Calculated properties

GAM gives tetragonal NbPt2Ni (I4/mmm) an elastic Debye temperature of 369.4 K.
MACE-MPA-0 (machine-learned potential) predicts that VCoCd2 (P4/mmm) has an elastic Debye temperature of 297.0 K.
DFT-PBEsol predicts that CdNi2Al (P4/mmm) has an elastic Debye temperature of 376.3 K.
DFT-PBEsol gives monoclinic Zr5NbC5 (C2/m) an elastic Debye temperature of 644.9 K.